Relaxed structures from a DFT study of interstitial O near the interface of amorphous Al2O3 on amorphous In3GaZn2O8

They can include metastable forms and reference structures, such as a clean host or a free molecule. Learned potentials proposed many of the starting structures, and made any amorphous part.

A periodic cell (Al52Ga10In30O159Zn20), relaxed in r2SCAN:
271
Lattice="11 0 0 0 11 0 0 0 26.1985" pbc="T T T"
O 0.396 10.176 0.169
O 7.5 9.419 0.289
In 8.188 3.547 0.375
O 5.424 7.109 0.411
In 2.516 3.685 0.557
Zn 3.564 0.386 0.747
Ga 5.564 5.194 0.731
Zn 6.88 0.2 0.794
O 9.473 5.103 0.797
O 5.929 3.175 1.066
In 3.445 7.514 1.066
O 1.321 7.825 1.141
In 9.38 9.131 1.125
O 3.813 5.187 1.388
In 0.262 6.038 1.415
Zn 10.979 2.502 1.602
O 9.109 2.301 1.725
O 3.277 9.741 1.707
O 3.298 2.056 1.906
Zn 1.341 9.81 1.938
O 6.882 5.652 2.056
O 1.044 4.012 2.26
O 5.855 0.127 2.448
O 9.485 7.497 2.439
O 0.844 0.86 2.552
Zn 8.744 5.677 2.581
O 8.871 10.543 2.591
In 5.347 2.15 2.776
O 3.892 7.346 3.091
Zn 4.17 5.176 3.388
O 6.224 5.444 3.358
Ga 10.35 0.124 3.521
Ga 2.348 1.569 3.466
In 4.291 9.473 3.549
Zn 8.862 2.744 3.567
O 0.616 6.533 3.616
O 0.278 9.478 3.639
O 7.149 1.999 3.95
O 9.457 4.531 4.007
Ga 10.243 7.759 4.15
O 6.164 8.949 4.224
In 7.276 10.727 4.173
O 3.494 0.349 4.295
O 4.644 3.432 4.252
In 0.691 4.455 4.314
Zn 2.365 7.136 4.302
O 10.034 1.522 4.62
O 2.72 5.302 4.811
In 6.514 6.994 4.819
O 1.768 2.593 4.886
O 8.615 7.156 5.095
O 3.003 8.711 5.256
Zn 1.249 9.514 5.372
O 8.862 10.163 5.597
In 6.323 2.896 5.655
O 6.887 5.009 5.849
O 10.914 8.12 5.917
Zn 4.314 0.51 6.046
O 6.345 0.491 5.991
In 8.995 4.998 6.098
In 3.186 3.87 6.167
O 0.134 4.864 6.291
O 5.187 6.958 6.417
In 9.188 1.038 6.5
Zn 1.208 1.596 6.529
O 4.541 2.369 6.66
O 8.163 2.931 6.757
In 8.954 8.44 6.922
O 1.227 10.663 6.875
Zn 0.429 6.575 7.086
In 3.884 8.29 7.186
Zn 5.867 5.47 7.439
O 10.65 1.962 7.541
O 4.303 10.331 7.641
O 2.139 2.863 7.725
O 9.427 6.432 7.703
O 1.813 7.764 7.905
O 7.202 8.747 8.03
In 6.438 10.764 8.014
O 4.181 4.713 8.144
Ga 0.965 9.48 8.229
O 8.374 0.54 8.399
In 3.999 2.56 8.729
O 10.206 9.153 8.798
O 5.957 1.713 8.928
In 7.796 2.765 8.867
O 6.864 4.795 9.006
In 0.409 3.013 9.114
Zn 8.671 5.59 9.283
O 4.371 8.074 9.31
O 9.477 3.837 9.711
Zn 2.315 7.505 9.854
O 1.82 9.662 9.863
In 3.959 10.144 9.903
O 3.233 1.103 10.032
In 6.578 8.189 9.967
In 4.853 5.171 10.126
In 9.273 0.063 10.191
O 6.084 10.24 10.214
Ga 10.185 8.039 10.349
O 10.846 1.352 10.415
O 1.866 3.715 10.405
O 8.526 7.2 10.428
O 0.56 6.898 10.635
Zn 1.473 0.423 10.699
O 4.655 3.221 10.762
Zn 5.981 1.615 10.935
O 7.968 1.655 10.888
O 3.226 6.292 11.091
O 6.035 6.498 11.188
O 9.875 9.506 11.523
Ga 3.016 2.701 11.584
In 9.265 2.929 11.848
In 1.455 5.285 11.857
O 3.728 9.543 12.029
Zn 7.895 6.354 12.146
In 4.496 7.492 12.31
O 2.098 1.256 12.355
O 10.861 3.997 12.431
O 7.963 4.498 12.589
O 5.293 1.236 12.697
O 6.261 8.596 12.654
Zn 5.514 10.357 12.801
O 2.897 4.036 12.865
O 10.007 1.387 13.311
Ga 9.919 8.948 13.301
O 8.7 7.548 13.496
Ga 0.824 1.421 13.627
O 0.621 8.365 13.73
In 2.447 9.471 13.658
O 0.927 5.644 14.036
O 3.396 7.53 14.01
Ga 5.876 2.053 14.211
O 5.677 3.898 14.239
Al 10.961 4.21 14.159
Al 7.531 4.197 14.275
Zn 3.839 4.48 14.37
O 7.687 2.398 14.483
In 7.129 8.502 14.569
O 1.284 10.93 14.603
O 6.336 10.444 14.674
O 0.917 2.864 14.757
O 9.393 9.906 14.819
Al 0.747 7.079 14.949
O 9.437 4.486 15.017
In 9.13 1.063 15.222
O 7.271 5.688 15.343
O 3.05 9.38 15.732
O 5.224 1.563 15.932
O 4.03 5.755 15.899
Al 8.96 5.957 15.942
O 10.2 7.239 15.854
Al 3.627 7.628 15.854
O 5.606 7.668 15.924
O 1.908 6.884 16.232
Al 6.125 0.054 16.289
O 2.983 3.515 16.303
Al 9.751 8.942 16.306
Al 1.797 10.508 16.291
Al 5.755 5.836 16.374
Al 1.21 2.634 16.517
O 8.066 8.445 16.615
O 10.373 2.05 16.712
Al 2.357 5.187 16.696
O 7.81 0.377 16.795
O 2.031 1.129 16.899
Al 4.513 2.854 16.965
O 0.258 9.706 16.959
O 0.62 4.311 17.053
O 5.713 4.167 17.219
Al 9.76 3.574 17.404
O 5.472 9.835 17.384
O 8.87 5.154 17.52
Al 6.515 8.266 17.471
O 8.021 2.872 17.82
O 3.839 7.741 17.857
O 6.601 6.398 17.95
Al 7.248 4.446 18.097
O 2.558 10.242 18.228
Al 7.886 1.218 18.346
Al 4.063 9.397 18.338
O 4.17 2.015 18.459
O 2.524 5.304 18.453
Al 2.504 1.124 18.728
Al 0.807 9.618 18.697
O 1.403 2.583 18.821
Al 2.688 6.966 18.947
Al 1.079 4.383 19.086
O 6.438 0.594 19.166
O 10.16 3.503 19.209
O 1.302 7.996 19.181
O 6.806 8.552 19.224
O 10.132 9.101 19.316
O 9.296 0.895 19.374
Al 10.853 1.864 19.541
O 0.004 5.761 19.459
O 0.755 0.223 19.566
Al 7.184 6.827 19.669
O 7.479 4.727 19.855
Al 10.634 7.444 19.933
Al 5.028 1.521 19.962
Al 9.403 5.055 19.976
O 8.886 6.819 20.043
O 4.5 9.352 20.125
Al 6.346 9.984 20.28
Al 9.447 10.374 20.282
O 3.309 0.862 20.411
O 3.408 6.794 20.545
O 5.897 6.388 20.825
O 5.884 2.808 20.939
O 1.787 4.341 20.909
O 7.932 10.228 21.07
Al 6.093 4.625 21.246
O 0.39 1.931 21.286
Al 4.807 7.763 21.289
O 5.513 0.332 21.382
Al 0.911 0.219 21.473
O 2.001 9.829 21.537
Al 3.734 10.437 21.495
Al 2.923 5.507 21.629
O 9.775 4.7 21.692
O 0.112 7.417 21.651
O 10.363 10.447 21.766
O 6.166 8.762 21.941
Al 1.328 3.121 22.103
O 4.346 4.562 22.147
Al 6.458 1.624 22.26
Al 1.661 8.175 22.392
O 3.606 8.356 22.548
O 8.134 2.19 22.607
Al 0.131 5.763 22.572
O 7.16 4.812 22.737
Al 7.533 9.559 22.651
Al 8.709 3.91 22.846
O 1.912 6.341 22.806
O 2.745 2.43 22.957
O 0.626 4.074 23.349
O 3.915 10.918 23.31
O 0.985 0.449 23.45
Al 4.133 3.397 23.459
O 8.955 8.898 23.487
Al 10.418 10.032 23.461
O 6.992 0.066 23.554
O 5.552 2.341 23.641
Al 2.615 0.913 23.874
O 5.007 6.466 23.906
O 0.704 8.829 23.854
O 10.063 5.923 24.004
Al 6.54 5.759 24.11
Al 8.493 1.498 24.247
Al 4.113 7.91 24.171
Al 5.37 10.784 24.318
O 9.225 3.382 24.507
Al 9.271 7.396 24.466
O 9.793 0.356 24.578
O 7.554 7.066 24.809
O 5.382 9.082 24.755
Al 10.893 4.155 24.959
O 4.014 3.421 25.243
O 2.786 8.099 25.305
Al 0.477 0.758 25.358
O 6.536 4.55 25.413
Al 5.654 2.535 25.53
O 2.307 0.873 25.568
O 7.42 1.767 25.638
Al 0.99 8.503 25.619
O 5.149 0.733 25.805
O 0.321 2.499 25.844
O 10.219 7.902 25.845
Al 6.517 8.174 25.772
O 1.121 5.052 25.928

A periodic cell (Al52Ga10In30O159Zn20, charge +1, net moment 1 μB), relaxed in r2SCAN:
271
Lattice="11 0 0 0 11 0 0 0 26.1985" pbc="T T T"
O 0.363 10.146 0.196
In 8.235 3.537 0.307
O 7.486 9.393 0.299
In 2.432 3.684 0.545
O 5.485 7.017 0.507
Zn 6.846 0.172 0.807
Zn 3.539 0.364 0.758
Ga 5.494 5.106 0.771
O 9.21 5.21 1.028
O 5.86 3.109 1.058
In 3.447 7.445 1.092
In 9.386 9.168 1.11
O 1.321 7.799 1.175
O 3.694 5.187 1.349
In 0.113 6.078 1.421
Zn 10.975 2.474 1.583
O 9.108 2.287 1.691
O 3.274 9.707 1.729
O 3.268 2.05 1.907
Zn 1.332 9.761 1.953
O 0.973 4.012 2.263
O 5.841 0.099 2.474
O 9.545 7.583 2.468
O 0.833 0.859 2.553
O 6.187 5.199 2.588
O 8.859 10.56 2.607
In 5.31 2.13 2.783
Zn 8.63 5.816 2.771
O 6.821 6.475 2.882
O 3.958 7.296 3.136
Zn 4.173 5.205 3.364
Ga 10.34 0.145 3.527
Ga 2.326 1.567 3.461
Zn 8.861 2.791 3.511
In 4.303 9.493 3.546
O 0.614 6.562 3.657
O 0.3 9.521 3.681
O 7.148 2.026 3.917
O 9.443 4.548 4.06
O 4.693 3.509 4.235
Ga 10.281 7.825 4.181
In 7.291 10.773 4.177
O 3.53 0.398 4.292
In 0.676 4.482 4.303
Zn 2.369 7.153 4.304
O 6.091 9.086 4.464
O 10.022 1.562 4.612
O 2.718 5.307 4.784
O 1.78 2.609 4.887
In 6.533 7.108 4.894
O 8.65 7.218 5.138
O 2.994 8.745 5.246
Zn 1.268 9.576 5.403
In 6.348 2.931 5.628
O 8.883 10.195 5.596
O 6.887 5.06 5.739
Zn 4.38 0.54 6.027
O 6.435 0.61 6.03
O 10.946 8.177 5.961
In 9.019 5.039 6.114
In 3.182 3.901 6.154
O 0.181 4.897 6.305
O 5.139 6.926 6.413
In 9.158 1.077 6.475
Zn 1.184 1.653 6.506
O 4.544 2.408 6.634
O 8.179 3.011 6.768
In 8.99 8.479 6.942
O 1.128 10.747 6.898
Zn 0.46 6.609 7.085
In 3.898 8.327 7.171
O 10.619 2.181 7.432
Zn 5.869 5.447 7.386
O 4.336 10.363 7.611
O 2.127 2.858 7.73
O 9.447 6.449 7.716
O 1.832 7.814 7.902
O 7.206 8.767 8.004
In 6.473 10.789 8.015
O 4.175 4.708 8.115
Ga 0.956 9.512 8.236
O 8.417 0.595 8.395
In 4.016 2.559 8.711
O 10.204 9.177 8.81
O 5.972 1.734 8.924
In 7.799 2.791 8.876
O 6.856 4.822 8.954
In 0.4 3.073 9.141
Zn 8.669 5.615 9.284
O 4.396 8.099 9.286
O 9.463 3.861 9.726
Zn 2.312 7.548 9.852
In 6.584 8.203 9.946
O 1.844 9.678 9.853
In 3.988 10.153 9.898
O 3.269 1.109 10.012
In 4.832 5.2 10.103
In 9.271 0.084 10.214
O 6.118 10.261 10.194
O 10.896 1.319 10.266
O 1.883 3.765 10.389
O 8.523 7.223 10.421
Ga 10.182 8.06 10.358
O 0.558 6.92 10.627
Zn 1.515 0.442 10.681
O 4.657 3.247 10.739
Zn 5.977 1.623 10.932
O 7.973 1.677 10.888
O 3.224 6.327 11.069
O 6.032 6.512 11.158
O 9.877 9.529 11.528
Ga 3.023 2.753 11.581
In 9.211 2.972 11.895
In 1.45 5.327 11.858
O 3.739 9.556 12.019
Zn 7.879 6.401 12.149
O 2.09 1.31 12.321
In 4.507 7.5 12.306
O 10.864 3.994 12.405
O 7.925 4.539 12.573
O 6.27 8.6 12.647
O 5.292 1.246 12.685
Zn 5.512 10.364 12.814
O 2.908 4.088 12.852
O 10.004 1.387 13.273
Ga 9.92 8.973 13.308
O 8.702 7.572 13.494
Ga 0.821 1.437 13.606
In 2.45 9.466 13.647
O 0.619 8.377 13.725
O 0.909 5.666 14.013
O 3.402 7.529 14
Al 10.954 4.226 14.137
Ga 5.876 2.068 14.198
O 5.672 3.91 14.236
Al 7.518 4.226 14.267
O 7.695 2.418 14.433
Zn 3.84 4.505 14.374
In 7.124 8.505 14.575
O 1.296 10.946 14.572
O 0.906 2.878 14.739
O 6.331 10.449 14.667
O 9.395 9.927 14.823
Al 0.735 7.091 14.946
O 9.42 4.512 14.963
In 9.122 1.077 15.206
O 7.262 5.714 15.334
O 3.044 9.384 15.717
O 5.226 1.575 15.913
O 4.03 5.767 15.904
Al 8.959 5.96 15.928
O 10.19 7.252 15.851
Al 3.625 7.636 15.852
O 5.602 7.683 15.929
O 1.903 6.886 16.218
Al 6.117 0.062 16.282
O 2.978 3.525 16.282
Al 9.744 8.956 16.31
Al 1.795 10.518 16.27
Al 5.755 5.853 16.38
Al 1.199 2.64 16.5
O 8.058 8.47 16.617
O 10.359 2.06 16.691
Al 2.351 5.192 16.69
O 7.8 0.396 16.783
O 2.026 1.138 16.878
Al 4.514 2.869 16.944
O 0.26 9.717 16.942
O 0.612 4.311 17.051
O 5.717 4.177 17.208
Al 9.753 3.568 17.426
O 5.469 9.849 17.387
O 8.864 5.144 17.496
Al 6.514 8.28 17.478
O 8.014 2.871 17.838
O 3.834 7.753 17.853
O 6.603 6.409 17.953
Al 7.247 4.45 18.098
O 2.558 10.251 18.216
Al 7.886 1.213 18.345
Al 4.061 9.406 18.341
O 4.174 2.021 18.433
O 2.517 5.306 18.444
Al 2.507 1.127 18.705
Al 0.803 9.615 18.68
O 1.393 2.571 18.811
Al 2.683 6.967 18.935
Al 1.078 4.375 19.083
O 6.442 0.59 19.175
O 10.155 3.493 19.221
O 1.295 7.993 19.162
O 6.802 8.556 19.234
O 10.122 9.091 19.29
O 9.292 0.879 19.376
Al 10.852 1.849 19.545
O 10.999 5.745 19.484
O 0.753 0.207 19.568
Al 7.185 6.827 19.674
Al 5.031 1.53 19.933
O 7.474 4.74 19.857
Al 10.634 7.439 19.926
Al 9.397 5.043 20.013
O 8.887 6.816 20.061
O 4.501 9.364 20.136
Al 6.349 9.99 20.294
Al 9.443 10.352 20.277
O 3.328 0.871 20.386
O 3.408 6.79 20.528
O 5.898 6.398 20.841
O 5.878 2.832 20.909
O 1.808 4.312 20.881
O 7.937 10.203 21.089
O 0.388 1.908 21.286
Al 6.085 4.643 21.255
Al 4.791 7.766 21.283
O 5.527 0.355 21.4
Al 0.905 0.195 21.469
Al 3.745 10.468 21.484
Al 2.923 5.494 21.606
O 0.127 7.425 21.639
O 2.029 9.83 21.551
O 9.748 4.666 21.724
O 10.369 10.405 21.758
O 6.141 8.762 21.958
Al 1.353 3.094 22.075
O 4.335 4.549 22.146
Al 6.41 1.696 22.231
Al 1.678 8.156 22.397
Al 0.136 5.762 22.552
O 3.603 8.29 22.574
O 8.099 2.131 22.689
Al 7.547 9.485 22.65
O 7.141 4.769 22.757
O 1.914 6.318 22.786
O 2.75 2.381 22.945
Al 8.691 3.86 22.893
O 0.672 4.067 23.312
O 3.921 10.877 23.31
O 0.965 0.421 23.454
Al 4.103 3.391 23.47
O 8.976 8.85 23.48
Al 10.44 9.984 23.453
O 5.531 2.335 23.645
O 7.008 10.946 23.638
Al 2.609 0.867 23.873
O 0.729 8.801 23.873
O 10.128 5.954 23.996
O 4.985 6.378 23.99
Al 8.312 1.19 24.23
Al 6.536 5.706 24.151
Al 4.093 7.827 24.193
Al 5.345 10.685 24.346
Al 9.277 7.367 24.48
O 9.771 0.282 24.583
O 9.241 3.525 24.56
O 7.556 7.029 24.811
O 5.35 8.995 24.811
Al 10.92 4.147 24.887
O 3.964 3.383 25.25
O 2.779 8.023 25.339
Al 0.462 0.722 25.35
Al 5.623 2.496 25.536
O 6.519 4.504 25.458
O 2.292 0.783 25.564
O 7.403 1.727 25.643
Al 0.992 8.451 25.641
O 5.13 0.681 25.803
O 0.359 2.48 25.818
Al 6.518 8.104 25.819
O 10.217 7.858 25.875
O 0.995 5.06 25.967

A periodic cell (Al52Ga10In30O159Zn20, charge +1, net moment 1 μB), relaxed in r2SCAN:
271
Lattice="11 0 0 0 11 0 0 0 26.1985" pbc="T T T"
O 0.347 10.089 0.194
O 7.513 9.429 0.273
In 8.181 3.592 0.472
In 2.483 3.659 0.582
O 5.532 7.088 0.617
Ga 5.455 5.161 0.709
Zn 6.92 0.208 0.781
Zn 3.598 0.331 0.762
O 5.864 3.212 1.053
O 9.258 5.21 1.138
In 3.446 7.487 1.098
In 9.401 9.124 1.058
O 1.308 7.774 1.154
O 3.703 5.221 1.348
In 0.163 6.037 1.388
Zn 0.009 2.446 1.637
O 9.146 2.273 1.725
O 3.29 9.677 1.738
O 3.297 2.018 1.902
Zn 1.349 9.746 1.942
O 1.046 3.985 2.254
O 5.863 0.102 2.424
O 9.536 7.568 2.438
O 0.865 0.818 2.546
O 8.886 10.513 2.583
In 5.364 2.118 2.743
O 6.203 5.651 2.691
O 7.197 4.749 2.865
Zn 8.851 5.797 2.98
O 3.921 7.256 3.144
Zn 4.075 5.176 3.375
Ga 10.364 0.088 3.502
Ga 2.356 1.543 3.471
Zn 8.901 2.682 3.579
O 0.609 6.512 3.633
In 4.291 9.451 3.58
O 0.333 9.475 3.672
O 7.172 1.951 3.939
O 4.792 3.553 4.105
Ga 10.3 7.817 4.144
O 9.593 4.385 4.164
O 6.173 8.915 4.206
In 7.286 10.708 4.161
O 3.522 0.344 4.293
In 0.737 4.432 4.33
Zn 2.344 7.125 4.331
O 10.064 1.451 4.639
O 2.725 5.284 4.838
In 6.51 6.985 4.828
O 1.802 2.583 4.889
O 8.638 7.062 4.939
O 2.986 8.712 5.255
Zn 1.253 9.54 5.429
In 6.301 2.918 5.593
O 8.83 10.124 5.611
O 6.915 5.041 5.725
O 10.896 8.123 5.933
O 6.33 0.483 5.978
Zn 4.314 0.548 6.054
In 9.071 4.862 6.176
In 3.056 3.965 6.335
O 0.289 4.857 6.37
O 5.131 6.908 6.369
In 9.193 1.008 6.511
Zn 1.148 1.621 6.51
O 4.502 2.447 6.578
O 8.099 2.922 6.744
In 8.958 8.405 6.92
O 1.091 10.7 6.91
Zn 0.454 6.589 7.096
In 3.89 8.285 7.186
O 10.575 2.179 7.428
Zn 5.87 5.434 7.373
O 4.293 10.333 7.624
O 9.396 6.382 7.659
O 2.136 2.762 7.787
O 1.819 7.79 7.899
O 7.17 8.692 7.96
In 6.453 10.733 7.984
O 4.156 4.714 8.124
Ga 0.94 9.485 8.258
O 8.39 0.524 8.403
In 4.029 2.509 8.708
O 10.187 9.099 8.788
O 5.965 1.684 8.902
In 7.789 2.749 8.864
O 6.839 4.789 8.945
In 0.381 3.003 9.126
Zn 8.646 5.578 9.283
O 4.389 8.054 9.282
O 9.44 3.83 9.73
Zn 2.291 7.517 9.861
In 6.575 8.155 9.924
O 1.831 9.639 9.871
In 3.983 10.118 9.903
O 3.279 1.072 10.037
In 4.817 5.181 10.104
In 9.235 0.062 10.24
O 6.125 10.207 10.167
O 10.871 1.277 10.299
O 1.838 3.727 10.406
O 8.51 7.186 10.41
Ga 10.168 8.026 10.359
O 0.54 6.882 10.626
Zn 1.507 0.416 10.686
O 4.647 3.222 10.722
Zn 5.959 1.606 10.925
O 7.951 1.666 10.891
O 3.212 6.305 11.077
O 6.024 6.486 11.164
O 9.856 9.494 11.524
Ga 3.008 2.726 11.57
In 9.204 2.96 11.895
In 1.436 5.29 11.864
O 3.747 9.535 12.018
Zn 7.869 6.386 12.156
O 2.091 1.282 12.329
In 4.502 7.477 12.313
O 10.834 3.999 12.442
O 7.942 4.534 12.613
O 5.3 1.224 12.687
O 6.265 8.576 12.663
O 2.916 4.065 12.843
Zn 5.514 10.342 12.822
O 10.001 1.37 13.271
Ga 9.922 8.951 13.309
O 8.705 7.551 13.5
Ga 0.818 1.427 13.603
In 2.451 9.467 13.642
O 0.625 8.364 13.716
O 0.921 5.648 14.034
O 3.392 7.532 14.002
Ga 5.886 2.048 14.199
O 5.674 3.891 14.248
Al 10.954 4.217 14.173
Al 7.513 4.21 14.295
O 7.703 2.405 14.442
Zn 3.834 4.469 14.379
In 7.135 8.504 14.579
O 1.291 10.936 14.572
O 0.919 2.864 14.736
O 6.345 10.45 14.672
O 9.395 9.911 14.82
Al 0.749 7.087 14.947
O 9.439 4.482 15.059
In 9.137 1.065 15.205
O 7.271 5.701 15.355
O 3.063 9.394 15.713
Al 3.632 7.641 15.848
O 5.24 1.572 15.922
O 4.034 5.771 15.892
O 10.205 7.253 15.854
O 5.609 7.685 15.927
Al 8.959 5.979 15.96
O 1.913 6.9 16.225
Al 6.135 0.063 16.288
O 2.997 3.527 16.272
Al 9.756 8.955 16.314
Al 1.812 10.524 16.263
Al 5.751 5.857 16.383
Al 1.22 2.639 16.499
O 8.072 8.448 16.621
O 10.38 2.053 16.686
Al 2.361 5.198 16.678
O 7.821 0.389 16.784
O 2.059 1.143 16.867
Al 4.528 2.87 16.945
O 0.275 9.724 16.931
O 0.631 4.322 17.016
O 5.718 4.186 17.212
Al 9.764 3.59 17.359
O 5.484 9.85 17.39
O 8.877 5.178 17.542
Al 6.52 8.279 17.48
O 8.026 2.893 17.794
O 3.844 7.758 17.853
O 6.596 6.419 17.957
Al 7.248 4.462 18.097
O 2.575 10.265 18.216
Al 7.903 1.24 18.328
Al 4.07 9.411 18.333
O 4.193 2.042 18.447
O 2.53 5.309 18.434
Al 2.531 1.146 18.698
Al 0.814 9.632 18.666
O 1.413 2.586 18.785
Al 2.682 6.973 18.925
Al 1.083 4.386 19.062
O 6.453 0.628 19.155
O 10.181 3.509 19.162
O 1.304 8.015 19.156
O 6.802 8.568 19.238
O 10.126 9.113 19.268
O 9.306 0.905 19.36
O 0.02 5.773 19.438
O 0.765 0.221 19.546
Al 10.865 1.869 19.517
Al 7.186 6.837 19.678
O 7.469 4.755 19.853
Al 9.41 5.057 19.926
Al 10.636 7.458 19.899
Al 5.058 1.574 19.958
O 8.896 6.827 20.025
O 4.506 9.386 20.131
Al 6.356 10.028 20.267
Al 9.451 10.376 20.258
O 3.319 0.916 20.398
O 3.398 6.808 20.527
O 1.81 4.328 20.886
O 5.902 6.421 20.855
O 5.897 2.851 20.964
O 7.94 10.24 21.065
O 0.416 1.917 21.262
Al 6.117 4.657 21.273
Al 4.793 7.798 21.269
Al 0.931 0.205 21.433
O 5.535 0.387 21.374
O 2.057 9.841 21.547
Al 3.768 10.517 21.461
O 9.805 4.656 21.614
Al 2.912 5.521 21.616
O 0.115 7.45 21.617
O 10.386 10.431 21.733
O 6.133 8.801 21.978
Al 1.344 3.111 22.072
O 4.34 4.608 22.183
Al 6.488 1.68 22.298
Al 1.666 8.166 22.379
Al 0.076 5.77 22.502
O 3.594 8.246 22.581
Al 7.526 9.592 22.648
O 8.145 2.297 22.707
O 7.165 4.87 22.777
O 1.851 6.307 22.792
O 2.737 2.428 22.995
Al 8.79 4.092 22.952
O 0.588 4.043 23.317
O 3.941 10.902 23.285
O 0.98 0.432 23.446
Al 10.425 10.04 23.433
Al 4.117 3.427 23.482
O 8.952 8.934 23.477
O 6.974 0.079 23.564
O 5.548 2.39 23.665
O 9.798 5.897 23.77
Al 2.623 0.869 23.862
O 0.707 8.822 23.852
Al 6.537 5.776 24.161
O 4.949 6.384 24.159
Al 4.087 7.866 24.206
Al 8.534 1.562 24.301
Al 5.369 10.742 24.326
Al 9.22 7.402 24.398
O 9.804 0.356 24.592
O 9.286 3.385 24.626
O 7.517 7.119 24.807
O 5.326 9.051 24.832
Al 0.012 3.881 24.946
O 3.996 3.429 25.276
O 2.766 8.038 25.341
Al 0.513 0.638 25.36
Al 5.648 2.513 25.532
O 6.597 4.601 25.491
O 2.337 0.674 25.553
Al 0.978 8.426 25.607
O 7.427 1.799 25.683
O 5.159 0.721 25.802
O 10.225 7.78 25.796
Al 6.501 8.166 25.828
O 0.449 2.372 25.87
O 0.98 4.975 25.931
